First-principles data

HSE06 predicts that an oxygen monovacancy in bixbyite In2O3 (Ia-3) (charge +1, spin 1/2, about C1 symmetry, nucleus: In with 6 O at 2.13 to 2.22 Å, 6.74 Å from the atom with the most spin) (remark: probably depends on the cell's size) has an indium-115 quadrupole coupling constant eQV_zz/h of -118 MHz, an EFG asymmetry parameter η of 0.30, a ∫(ρ↑ − ρ↓) dV over the atom's Voronoi cell of 0.008 electrons, a s-projected spin magnetization within the atom's PAW sphere of 0.006 electrons and a spin-up minus spin-down p occupation in the atom's PAW sphere of 0.002 electrons.